Computed values

compound, symmetry, theory, remark, result
Sr4TaVO8, Cmmm, r²SCAN+U, -, electron mass (along b) 2.1 m_e; electron mass (along a) 2.6 m_e; electron mass (along c) 6.5 m_e
tetragonal Mn5Si3, I4mm, r2SCAN meta-GGA, -, resistivity times mean free path along worst axis 39.9 ×10⁻¹⁶ Ω m²
monoclinic Y6PtSe5, C2/m, r2SCAN meta-GGA, -, elastic constant (C44) 55.8 GPa; elastic constant (C55) 56.0 GPa; elastic constant (C66) 44.7 GPa; elastic constant (C15) -16.3 GPa; elastic constant (C25) 15.8 GPa; elastic constant (C35) -1.0 GPa
Cr2TaSe6, C2/m, r²SCAN+rVV10, -, states at Fermi level with spin-orbit coupling 0.34 per eV per atom
Sc5Zn2Te, I4/mcm, r2SCAN meta-GGA, "metallic, and in good metals electrons carry most of the heat", bulk over shear modulus 1.62; longitudinal sound speed 5.26 km/s; transverse sound speed 3.06 km/s; mean sound speed 3.40 km/s; Debye temperature 365 K; minimum lattice thermal conductivity 0.83 W/(m K)
K2GeCl4F2, C2/m, r2SCAN meta-GGA, -, volume 23 Å³/atom
KCaNpCl6, P-31c, r²SCAN+U, -, energy above hull 40 meV/atom; density 2.97 g/cm³
rhombohedral Tl2AgScCl6, R-3, r²SCAN with spin–orbit coupling, -, valence spin splitting 0.00 meV; valence spin splitting coefficient α 0.00 eV Å; conduction spin splitting 0.00 meV; conduction spin splitting coefficient α 0.00 eV Å
monoclinic SrCrVO5, C2/c, r²SCAN+U, -, "electrons per atom (filled shells, Cr 3d) 4.0; band centre from the valence band top (filled shells, Cr 3d) -2.75 eV; electrons per atom (filled shells, V 3d) 2.9; band centre from the valence band top (filled shells, V 3d) -5.56 eV; electrons per atom (filled shells, O 2p) 4.9; band centre from the valence band top (filled shells, O 2p) -4.23 eV"
tetragonal Mg3TaIr4, P4/mmm, r2SCAN meta-GGA, -, elastic constant (C11) 358 GPa; elastic constant (C12) 97.1 GPa; elastic constant (C13) 134 GPa; elastic constant (C33) 290 GPa; elastic constant (C44) 114 GPa; elastic constant (C66) 90.4 GPa
KAcSe4, P4/nbm, r²SCAN+rVV10, -, field gradient Vzz (K) -0.34 ×10²¹ V/m²; field gradient's asymmetry (K) 0.00; quadrupole coupling size (K) 0.490 MHz; highest NQR line (K) 0.245 MHz; field gradient Vzz (Ac) 1.43 ×10²¹ V/m²; field gradient's asymmetry (Ac) 0.00
rhombohedral Zr4O, R-3, r2SCAN meta-GGA, -, permittivity at 633 nm (ε1) 0.96; permittivity at 633 nm (ε2) 24